Computed values

AgIn2AsS2 [I-4m2] (at 2 GPa) was studied in DFT (PBEsol), where its calculated band gap equals 0.00 eV.
CuPtCd4 [P4/mmm] was studied in r2SCAN+SOC (remark: doubtful), where its energy of mixing from PtCd2 and CuCd2 in the Fm-3m structure equals 5.014 meV/atom.
Y4Sn2N [I4/mmm] was studied in DFT (PBEsol), where its bulk modulus equals 79 GPa.
Within PET-OMat-S (machine-learned potential), quaternary Heusler CrFeCoGa [F-43m] is found to have a formation energy of -0.04 eV per atom.
Within BEEF-vdW, Ba2SrCa3As6 [R32] is found to have a shear modulus (Hill average) of 23.05 GPa, a Young's modulus (Hill average) of 57.45 GPa, a highest zone-centre vibration of the computed cell of 213.4 cm⁻¹, an energy of mixing from BaCaAs2 and SrCaAs2 in the P-6m2 structure of 5.524 meV/atom, a Poisson's ratio (Hill average) of 0.246 and a longitudinal speed of sound in a polycrystal of 4.090 km/s.
Within PET-OMAD-S+D3(BJ) (machine-learned potential), Mo2S2SeTe [Cm] (-2% biaxial strain in the (100) plane) is found to have a volume of 17.8 Å³ per atom.
Within HISS, Rb2CaMgF6 [Fm-3m] (at 3 GPa) is found to have a calculated band gap of 10.67 eV.
Within HSE06 hybrid DFT, CoPt4Ni [P4/mmm] (+0.75% uniaxial strain along [100]) is found to have a volume of 14.3 Å³ per atom.
CrPdNi4 [F-43m] was studied in r2SCAN+rVV10 (remark: not the ground state), where its net magnetic moment equals 1.05 μB per atom.
Within HSE03, Mn2RhGe [P4/mmm] is found to have a density of states within about 0.2 eV of the Fermi level of 0.476 states/eV per atom, a spin polarisation near the Fermi level of 9.08 % and a largest spin moment on one atom of 4.227 μB.
TaPt2 [I4/mmm] was studied in GAM, where its lowest optical phonon at the zone centre (negative if imaginary) equals 135.0 cm⁻¹.
Within HSE06+D3(BJ), In2Sb2S3Se3 [R3m] (+2% biaxial strain in the (0001) plane, other dimensions held) is found to have a calculated band gap of 1.26 eV.